[HSE06] o-HfO₂ (Pca2₁), Hᵢ: spin magnetic moment in the +1 charge state = 0 Bohr magnetons, spin magnetic moment in the -1 charge state = 0 Bohr magnetons